First-principles data

[RPBE on r2SCAN geometries] niobium trialuminide (No. 139), La dissolved, Δμi ≤ 0 and vacancy E_f ≥ 0 as the only bounds on the rich limits, no limits from other compounds (remark: the same calculation in r2SCAN missed its lab check): equilibrium activation energy for diffusion by the Al vacancy mechanism, relative to its most stable site (Nb-rich limit) = 2.92 eV, activation energy for Al-vacancy-mediated diffusion at equilibrium under Al-rich conditions, referenced to the most stable site = 5.49 eV
[optB86b-vdW on r2SCAN geometries] rhodium aluminide (No. 221), Ru dissolved, Δμi ≤ 0 and vacancy E_f ≥ 0 as the only bounds on the rich limits, no limits from other compounds (remark: the same calculation in r2SCAN missed its lab check; this route is in doubt): equilibrium activation energy for diffusion by the Al vacancy mechanism, relative to its most stable site (Rh-rich limit) = 3.33 eV, activation energy for Al-vacancy-mediated diffusion at equilibrium under Al-rich conditions, referenced to the most stable site = 8.52 eV
[DFT-r2SCAN] ScAl (Pm-3m), dissolved Ir, rich limits set by the pure elements or spontaneous vacancies, ignoring other compounds (remark: this method missed its lab check; this route is in doubt): equilibrium activation energy for diffusion by the Al vacancy mechanism, relative to its most stable site (Sc-rich limit) = 3.03 eV, activation energy for Al-vacancy-mediated diffusion at equilibrium under Al-rich conditions, referenced to the most stable site = 4.01 eV